Simulation summary

Compound & Space group & Case & Theory & Remark & Result \\
\hline
gaseous SiCl2(PMe3) & - & name: dichloro(trimethylphosphine)silicon & ωB97M-V//ωB97X-D3(BJ) & - & Si 3p character of the excess-electron orbital in the relaxed anion 77 %; Cl 3p character of the excess-electron orbital in the relaxed anion 10 %; contribution from outside the free atoms' occupied shells to the extra electron's orbital in the optimised anion 4 %; r.m.s. radius of the attached electron's orbital in the geometry-optimised anion 2.0 angstrom \\
vacant O site with 2 additional H near the a-SiO$_2$/a-InGaZnO$_4$ interface (model #2) & - & 1.7 Å deep in a-SiO$_2$, measured from interface 1 & HSE06 & one site in one model; a metastable level; the passivant doesn't stay bonded at the defect; includes a wider rearrangement of the stack; its depth differs with its charge; this method missed its lab check & E$_t$ − E$_v$ (+3/+2), a-InGaZnO$_4$ 0.28 eV; E$_t$ − E$_v$ (+2/0), a-InGaZnO$_4$ 2.13 eV \\
the gas-phase reaction Ta(NtBu)(NEt2)3 + NH3 → Ta(NtBu)(NH2)(NEt2)2 + HNEt2 & - & - & PBE0-D3(BJ) & not checked against measurements & reaction enthalpy at 298 K 6.0 kJ mol⁻¹; ΔS(298 K, 1 bar) for the reaction 51 J/(mol K) \\
unsupported 12-cation-layer (100) slab cleaved from ferroelectric o-ZrO$_2$ (Pca21) & - & c as the polar axis, unpassivated & r2SCAN+rVV10 & the same calculation in HSE06 missed its lab check; the k-mesh can miss a band edge & average bulk-referenced IP of the two surfaces 7.79 eV \\
Ruddlesden-Popper phase Ca$_2$TiO$_4$ & - & (001)-oriented film, 0% in-plane biaxial strain, Pbca phase & PBEsol & not checked against measurements & lowest zone-center optical phonon frequency of the 28-atom cell without LO-TO splitting 91 cm-1; highest zone-centre optical phonon frequency in the 28-atom cell without LO-TO splitting 790 cm-1 \\
near-interfacial oxygen vacancy in the HfO$_2$/Si(001) system & - & bottom Si(001)/a-HfO$_2$ interface #2, 5.2 Å into the a-HfO$_2$, site bonded to 3 Hf & HSE06 & one site in one model & net spin polarization N↑ − N↓ in charge state +1 1 Bohr magnetons; shortest Hf–Hf internuclear distance across the vacancy with defect charge q = +1 3.44 angstrom; Hirshfeld spin population of the most spin-polarized atom, Hf, charge state +1 0.29 Bohr magnetons \\
wurtzite AlN with 8.33% Li and 16.7% Ti on the cation sublattice & - & fully relaxed, single Al$_{36}$Ti$_8$Li$_4$N$_{48}$ SQS & r2SCAN+rVV10 & - & static relative permittivity ε$_r$ normal to c at constant strain 9.43; ε$_{zz}$ (static, z ∥ c) at constant strain 11.62 \\
bare RuAl(110) surface & - & W atom (bonded to 6 Cl) of intact adsorbed WCl6, adsorbed at an areal density of 1.00/nm² & PBEsol ΔSCF on r2SCAN+rVV10 geometries & not checked against measurements; at best metastable, as a reacted form is lower; less sure for a transition metal in a compound & ΔE$_B$(W 4f7/2) relative to W bound to 6 Cl in WCl$_6$(g), with the adsorbate-free work function φ added to the Fermi-referenced E$_B$ -5.21 eV \\
the product complex of the gas-phase silylation Pt(MeCp)(CH3)3 + SiH4 → Pt(SiH3)(CH3)3 + MeCpH & - & singlet; MeCpH: 1-methylcyclopentadiene & ωB97X-D3(BJ) & - & Pt–C distance (bond broken in the reaction) 2.30 angstrom; Pt-C Mayer bond order (bond broken by the reaction) 0.77; H–Si distance (bond broken in the reaction) 4.46 angstrom; H-Si Mayer bond order (bond broken by the reaction) 0.00; Pt–Si distance (bond formed in the reaction) 2.31 angstrom; Pt-Si MBO (bond formed on reaction) 0.80 \\
gaseous ZrCp & - & name: (cyclopentadienyl)zirconium & binary-encounter-Bethe (BEB) theory on Hartree-Fock orbitals with an ωB97M-V threshold & not checked against measurements; Hartree-Fock's electronic state may differ from DFT's; a ground state's spin is unsure & 8 eV total electron ionisation (EI) cross-section 1.94 Å²; 10 eV total electron ionisation (EI) cross-section 3.57 Å²; 12 eV total electron ionisation (EI) cross-section 5.30 Å²; 15 eV total electron ionisation (EI) cross-section 7.33 Å²; 20 eV total electron ionisation (EI) cross-section 10.6 Å²; 30 eV total electron ionisation (EI) cross-section 14.6 Å² \\
Rh & Fm-3m & randomly placed interstitial N atoms, 2.9 per 100 lattice sites & PBEsol & - & smallest nearest-neighbour separation between nitrogen atoms 2.88 angstrom; d$_{min}$(N–Rh) 1.95 angstrom; smallest nearest-neighbour separation between rhodium atoms 2.57 angstrom \\
gaseous AsOF3 & - & name: trifluorooxoarsenic & ωB97M-V//ωB97X-D3(BJ) & not checked against measurements & vertical ionization energy 12.86 eV; adiabatic ionization potential 12.09 eV; E(neutral) − E(anion) with both at the neutral equilibrium geometry 0.50 eV; adiabatic electron affinity 2.16 eV; anion vertical electron detachment energy (VEDE) 4.34 eV \\
gaseous SiMe(NHMe) & - & name: methyl(methylamido)silicon & CCSD(T)//ωB97X-D3(BJ) & not checked against measurements & vertical ionization energy 8.25 eV; adiabatic ionization potential 7.80 eV \\
wurtzite GaN & P63mc & interstitial Cr & r2SCAN with HSE06 band edges & a lower state may be missing; an unsure finite-size correction; such peaks were too low in GaN & luminescence band maximum for radiative capture of a hole by the defect with charge +2 0.94 eV \\
3C-SiC & F-43m & Cd on Si's site, charge +1, 3 unpaired electrons, no free-carrier scattering & r2SCAN + T-matrix and Boltzmann transport & this method missed its lab check on dopants that give free carriers; the defect's scattering is probably a little low; leaves out scattering by the defect's spin or reorientation; may not be converged in the phonon mesh & defect concentration for a 10% reduction in lattice thermal conductivity at 300 K 2.1e+18 cm⁻³; defect concentration for a 50% reduction in lattice thermal conductivity at 300 K 5.2e+19 cm⁻³ \\
thermal ALD of TiAl on Al-terminated γ-TiAl(110) from Ti(N(CH3)2)3Cp, then Al(CH3CH(CH2)CH3)3 & - & doses: 10 Pa for 2 s then 100 Pa for 10 s, with 5 s purges & a mean-field microkinetic model on RPBE//rev-vdW-DF2 (worse than guessing on published processes) & this model missed its lab check; the model has no sink for the precursor's carbon, so any that stays limits growth; saturation is unsure, as dense layers rebuild the surface; no growth of TiAl; that may be false, as this functional puts deposition too far uphill & net Al deposition per ALD cycle at 100 °C 0.00 atoms/nm²; net Ti deposition per ALD cycle at 100 °C 0.00 atoms/nm²; net Al deposition per ALD cycle at 200 °C 0.00 atoms/nm²; net Ti deposition per ALD cycle at 200 °C 0.00 atoms/nm²; net Al deposition per ALD cycle at 300 °C 0.00 atoms/nm²; net Ti deposition per ALD cycle at 300 °C 0.00 atoms/nm² \\
Al7 In1 N8 & Cm & Ni replacing Al (NiAl), ordered alloy, Wyckoff position 2a, coordinated by 4 N at an average distance of 1.91 Å & r2SCAN with HSE06 band edges & a charge may not be stable; this method missed its lab check & maximum stable charge state, q$_{max}$ 2 e; minimum stable charge state -2 e \\
the gas-phase reaction MoMe6 + H2O → MoMe5(OH) + CH4 & - & - & CCSD(T)//PBE0-D3(BJ) & not checked against measurements & reaction enthalpy at 298 K -125.0 kJ mol⁻¹ \\
Ru(10$\bar{1}$1) surface reaction Cp → cyclo[CCHCHCHCH] + H (all species adsorbed) & - & - & rev-vdW-DF2 & - & transition-state C–H bond length for the bond being broken 1.65 angstrom; magnitude of the imaginary frequency at the transition state in the rigid-slab approximation 884 cm-1; net atomic Bader charges summed over the adsorbate in the transition state -0.65 e; ZPE difference between transition state and initial state -0.15 eV \\
an extra Au atom in amorphous Cu50Ta50 & - & relaxed from the largest voids, mean over sites & RPBE on r2SCAN geometries & the same calculation in r2SCAN missed its lab check; a learned potential made the glass; single hops understate the barrier to diffusion & min E$_m$ (single hop) 1.25 eV \\
reaction H2* → 2 H* on Si-terminated HfSi(210) (axes b < c < a) & - & - & r2SCAN+rVV10//rev-vdW-DF2 & the same calculation in rev-vdW-DF2 missed its lab check & forward activation barrier from the adsorbed reactant 0.61 eV; TS energy vs. gas-phase reactant 0.17 eV \\
the reaction SiBr2I* → SiBr2* + I* on Si-terminated C49-TiSi2(021) (axes a < c < b) & - & - & RPBE//rev-vdW-DF2 & not checked against measurements; the surface itself rearranges; a bond is so stretched that an adsorbate may be little more than its pieces & ΔE of reaction with adsorbates at infinite separation -1.01 eV \\
gaseous bis(1-dimethylamino-2-methyl-2-propoxo)nickel (Ni(dmamp)2) & - & N atom (bonded to 3 C and Ni; one of 2 alike), molecule in isolation & HSE06 ΔSCF on r2SCAN+rVV10 geometries & its lab check passed, but lacked some of these elements & N 1s CEBE (vs. vacuum, calibrated to one measured line) 405.47 eV; N 1s core-level shift with respect to N bound to 3 H atoms in gaseous NH$_3$ -0.05 eV \\
a-InGaZnO$_4$ obtained at a quenching rate of 3 K ps⁻¹ & - & Zn atom (bonded to 5 O; 3.99 Å from the defect) at an O vacancy (charge 0; the missing O was bonded to 1 In, 1 Ga and 1 Zn; nearest metals Ga at 1.5 Å, Zn at 1.8 Å, In at 1.8 Å, In at 3.4 Å and Zn at 3.4 Å) & LAK on r2SCAN geometries & such values missed their lab check; a learned potential made the glass & ⁶⁷Zn quadrupolar coupling constant C_Q 19.0 MHz \\